formula & symmetry & method & energy of formation [eV per atom] \\
\hline
trigonal Ba3 Cr1 O9 Pu2 & #156 & r²SCAN+U & -3.12 \\
orthorhombic C$_6$H$_3$N$_5$O$_6$ & #29 & r²SCAN+rVV10 & 0.01 \\
Rb2Al2V2O9 & P-1 & r2SCAN meta-GGA & -2.77 \\
Sn6TaOF15 & Cc & r2SCAN meta-GGA & -2.63 \\
tetragonal C1 O5 Sr3 & #140 & r2SCAN meta-GGA & -2.62 \\
monoclinic Cr1 P2 Rb1 S5 Se2 & #5 & r²SCAN+rVV10 & -0.67 \\
tetragonal P2 Pu1 S6 & #84 & r²SCAN+rVV10 & -0.81 \\
tetragonal Al1 Ca2 O6 Ta1 & #87 & r2SCAN meta-GGA & -3.35 \\
monoclinic Mn1 Se4 Ti2 & #12 & r2SCAN meta-GGA & -1.25 \\
rhombohedral Li2 Mo1 Np1 O6 & #146 & r2SCAN meta-GGA & -2.59 \\
YMg2ZrAu4 & P4/mmm & r2SCAN meta-GGA & -0.73 \\
TlAsS2O8 & R-3 & r2SCAN meta-GGA & -1.27 \\
orthorhombic Ba1 Te5 & #65 & r²SCAN+rVV10 & -0.61 \\
monoclinic Au2 C1 La6 Pd1 & #14 & r2SCAN meta-GGA & -0.56 \\
tetragonal Ga1 Sr1 Zn3 & #107 & r2SCAN meta-GGA & -0.33 \\
orthorhombic La1 Sb3 Zr1 & #57 & r²SCAN+rVV10 & -0.94 \\